First-principles data

Formula; Symmetry; Functional; Calculated E_g^dir [eV]
AlSiO3(OH); P21/c; HSE06; 8.09
Sr2OTe; P4/nmm; HSE06; 1.97